Computed values

transition-state theory on rev-vdW-DF2//r2SCAN+rVV10 run on clean TiN(100), reaction Ru(EtCp)(NC4H4) → C11H12NRu* + H* (by C-H scission, on the surface's metal atoms; Ru(EtCp)(NC4H4) = (ethylcyclopentadienyl)(pyrrolyl)ruthenium) at a full inhibitor layer of bis(dimethylamino)dimethylsilane (bound by SiMe2(NMe2)2 → SiC4H12N* + C2H6N*; 1.1 per nm²), 10 Pa gas pressure, 1.78 nm² cell (remark: not checked against measurements; an unconfirmed saddle; with estimated vibrations) finished: log10 of the rate constant of the reverse reaction in s⁻¹ at 250 °C = 8.8, log10 of the reactive sticking probability at 250 °C = -16.9
transition-state theory on optB88-vdW//r2SCAN+rVV10 run on bare W(110) slab, reaction MoCl5 → MoCl4* + Cl* at a full inhibitor layer of octylphosphonic acid (bound by OctPO3H2 → PC8H18O3* + ½ H2; 5.4 per nm²), less one molecule per cell,, 10 Pa gas pressure, 1.48 nm² cell (remark: not checked against measurements; an inhibitor lifts off the surface, over an unknown barrier; from a constrained structure, not a true saddle; includes a rearrangement of the surface; other bonds change too; the inhibitors move aside, over an unknown barrier; the reference layer relaxed to a lower form; the top may be a constrained point on the way into the layer; the top may be too high; with estimated vibrations) finished: log10 of the rate constant of the reverse reaction in s⁻¹ at 400 °C = -8.5, log10 of the reactive sticking probability at 400 °C = -5.2